First-principles data

1. BN (space group F-43m), vacancy of N, charge +1, atom: B with 3 N at 1.52 Å, 1.7 Å from the defect: DFT-r2SCAN (remark: the vacancy's electrons may be shared out unevenly) Bader charge of B (ground state) 1.88 e, change in the Bader charge of B (from the perfect crystal) -0.31 e